DFT results

When the reaction Mo(N(CH3)2)4* → Mo(N(CH3)2)3* + N(CH3)2* on Mo(321) precovered with 5.4 CH3 per nm² (1.67 nm² cell) is calculated with harmonic transition-state theory on optB88-vdW//rev-vdW-DF2 (remark: the same calculation in rev-vdW-DF2 missed its lab check on clean surfaces' barriers; the layer rearranges into a higher form than its reference, and a lower one may exist; the search may have missed a lower arrangement of the layer; may be too fast, as any rise to the separated fragments isn't counted), the base-10 logarithm of the forward reaction rate constant in s⁻¹ at 200 °C is 11.7, the base-10 logarithm of the forward reaction rate constant in s⁻¹ at 300 °C is 11.9, the base-10 logarithm of the forward reaction rate constant in s⁻¹ at 400 °C is 12.0 and the base-10 logarithm of the reaction probability per incident gas molecule at 300 °C, if not blocked by the layer is 0.0.

When the reaction Rh(CO)2* → Rh(CO)* + CO* on Rh(100) is calculated with harmonic transition-state theory on RPBE//rev-vdW-DF2 (remark: an earlier saddle may be higher), the base-10 logarithm of the forward reaction rate constant in s⁻¹ at 200 °C is 8.5, the base-10 logarithm of the forward reaction rate constant in s⁻¹ at 300 °C is 9.2, the base-10 logarithm of the forward reaction rate constant in s⁻¹ at 400 °C is 9.6 and the log₁₀(k_−1/s⁻¹), reverse step, per site with θ = 1 for each reacting adsorbate, T = 300 °C is 11.2.

When the reaction CH2CHCC* → CHCHCC* + H* on Al-terminated Ni2Al3(10-11) is calculated with harmonic transition-state theory on RPBE//rev-vdW-DF2, the base-10 logarithm of the forward reaction rate constant in s⁻¹ at 200 °C is -0.3, the base-10 logarithm of the forward reaction rate constant in s⁻¹ at 300 °C is 2.1, the base-10 logarithm of the forward reaction rate constant in s⁻¹ at 400 °C is 3.8 and the log₁₀(k_−1/s⁻¹), reverse step, per site with θ = 1 for each reacting adsorbate, T = 300 °C is 2.9.

When CH3C(O)2CHC(CH3)O* + O* → CH3C(O)2CHC(CH2)O* + OH* on Ir(100) is calculated with harmonic transition-state theory on rev-vdW-DF2 (remark: this method missed its lab check on barriers), the log10 of the forward rate constant in site⁻¹ s⁻¹ at 200 °C and unit coverages is 4.9, the log10 of the forward rate constant in site⁻¹ s⁻¹ at 300 °C and unit coverages is 6.3, the log10 of the forward rate constant in site⁻¹ s⁻¹ at 400 °C and unit coverages is 7.4 and the log₁₀(k_−1/s⁻¹), reverse step, per site with θ = 1 for each reacting adsorbate, T = 300 °C is 0.4.

When Hf(N(CH3)2)3(NH)(ads) → Hf(N(CH3)2)3(ads) + NH(ads) on the Hf/N-terminated HfN(100) surface is calculated with harmonic transition-state theory on rev-vdW-DF2 (remark: this method missed its lab check on barriers), the base-10 logarithm of the forward reaction rate constant in s⁻¹ at 200 °C is -9.9, the base-10 logarithm of the forward reaction rate constant in s⁻¹ at 300 °C is -6.0, the base-10 logarithm of the forward reaction rate constant in s⁻¹ at 400 °C is -3.3 and the log₁₀(k_−1/s⁻¹), reverse step, per site with θ = 1 for each reacting adsorbate, T = 300 °C is 10.2.

We ran harmonic transition-state theory on RPBE//rev-vdW-DF2 on the reaction AlH(hfac)* → Al(hfac)* + H* on Al/Cu-terminated η2-CuAl(001) (axes b < c < a) (hfac: hexafluoroacetylacetonate) and found that its base-10 logarithm of the forward reaction rate constant in s⁻¹ at 200 °C is 1.6, its base-10 logarithm of the forward reaction rate constant in s⁻¹ at 300 °C is 3.7, its base-10 logarithm of the forward reaction rate constant in s⁻¹ at 400 °C is 5.1 and its log₁₀(k_−1/s⁻¹), reverse step, per site with θ = 1 for each reacting adsorbate, T = 300 °C is 7.7.

We ran harmonic transition-state theory on optB88-vdW//rev-vdW-DF2 on Al(CH3)2(ads) → Al(CH3)(ads) + CH3(ads) on Al-terminated ZrAl3-type ZrAl3(110) (remark: the same calculation in rev-vdW-DF2 missed its lab check on barriers) and found that its base-10 logarithm of the forward reaction rate constant in s⁻¹ at 200 °C is 12.7, its base-10 logarithm of the forward reaction rate constant in s⁻¹ at 300 °C is 12.7, its base-10 logarithm of the forward reaction rate constant in s⁻¹ at 400 °C is 12.7 and its log₁₀(k_−1/s⁻¹), reverse step, per site with θ = 1 for each reacting adsorbate, T = 300 °C is 10.8.

When HCOOH* → COOH* + H* on Ru(0001) already carrying 4.9 × 10¹⁴ C2H5/cm² (1.02 nm² cell) is calculated with harmonic transition-state theory on r2SCAN+rVV10//rev-vdW-DF2 (remark: the same calculation in rev-vdW-DF2 missed its lab check on clean surfaces' barriers; the layer has a lower arrangement that the search missed; the search may have missed a lower arrangement of the layer; the barrier may be far too high, as the top wasn't joined to the reactant; no saddle, as the path falls straight to the products), the base-10 logarithm of the forward reaction rate constant in s⁻¹ at 200 °C is 11.6, the base-10 logarithm of the forward reaction rate constant in s⁻¹ at 300 °C is 11.8, the base-10 logarithm of the forward reaction rate constant in s⁻¹ at 400 °C is 11.9 and the log₁₀(k_−1/s⁻¹), reverse step, per site with θ = 1 for each reacting adsorbate, T = 300 °C is 3.9.

We ran harmonic transition-state theory on rev-vdW-DF2 on the reaction WO2Cl2* + Si(CH3)3* → WO2Cl* + SiCl(CH3)3* on W(110) (remark: this method missed its lab check on barriers; a pose with a barely broken bond is lower; an earlier saddle may be higher) and found that its log10 of the forward rate constant in site⁻¹ s⁻¹ at 200 °C and unit coverages is -4.2, its log10 of the forward rate constant in site⁻¹ s⁻¹ at 300 °C and unit coverages is -0.9 and its log10 of the forward rate constant in site⁻¹ s⁻¹ at 400 °C and unit coverages is 1.4.

We ran harmonic transition-state theory on RPBE//rev-vdW-DF2 on CHNH2* → CHNH* + H*, Al/Cu-terminated θ-CuAl2(101) and found that its base-10 logarithm of the forward reaction rate constant in s⁻¹ at 200 °C is 3.7, its base-10 logarithm of the forward reaction rate constant in s⁻¹ at 300 °C is 5.4, its base-10 logarithm of the forward reaction rate constant in s⁻¹ at 400 °C is 6.6 and its log₁₀(k_−1/s⁻¹), reverse step, per site with θ = 1 for each reacting adsorbate, T = 300 °C is 2.5.

When CH2CHCH2* → CH2CHCH* + H* on the Si-terminated MnP-type RhSi(011) surface (b < a < c setting) with 10.1 Si nm⁻² preadsorbed (1.58 nm² cell) is calculated with harmonic transition-state theory on r2SCAN+rVV10//rev-vdW-DF2 (remark: the same calculation in rev-vdW-DF2 missed its lab check on clean surfaces' barriers; the surface itself rearranges; an adsorbed state may be short-lived; the search may have missed a lower arrangement of the layer), the base-10 logarithm of the forward reaction rate constant in s⁻¹ at 200 °C is -4.3, the base-10 logarithm of the forward reaction rate constant in s⁻¹ at 300 °C is -1.2 and the base-10 logarithm of the forward reaction rate constant in s⁻¹ at 400 °C is 1.0.

We ran harmonic transition-state theory on RPBE//rev-vdW-DF2 on the reaction SiH3CH3* → CH3* + SiH3* on Si-terminated NbSi2(10-12) precovered with 7.8 CH3 per nm² (1.53 nm² cell) (remark: the surface itself rearranges; the barrier may be far too high, as the path may not begin at the reactant's lowest pose; the layer rearranges into a higher form than its reference, and a lower one may exist; may include a further rebuilding of the surface; only an estimate, as no saddle converged; the reactant is unbound in this method, so this means little) and found that its base-10 logarithm of the forward reaction rate constant in s⁻¹ at 200 °C is -14.7, its base-10 logarithm of the forward reaction rate constant in s⁻¹ at 300 °C is -10.4 and its base-10 logarithm of the forward reaction rate constant in s⁻¹ at 400 °C is -7.4.